Ag₂CoV₂S₆ (space group C2/m) | r²SCAN | theoretical band gap: 0.5 eV
Sr₂CuReO₆ (space group C2/m) | r2SCAN+SOC | r2SCAN gap with the coupling: 0.19 eV
NaAg₂EuF₈ (space group I422) | r2SCAN shifted to the HSE06 gap | refractive index at long wavelengths: 1.64 | electronic permittivity: 2.70 | refractive index at 589 nm: 1.68 | birefringence at long wavelengths: 0.084 | birefringence at 589 nm: 0.101 | Abbe number: 17
CsTmCdTe₃ (space group Cmcm) | r2SCAN+rVV10 shifted to the HSE06 gap | refractive index at long wavelengths: 2.53 | electronic permittivity: 6.40 | refractive index at 589 nm: 2.79 | birefringence at long wavelengths: 0.175 | birefringence at 589 nm: 0.254 | onset of direct absorption at 1 per μm: 2.37 eV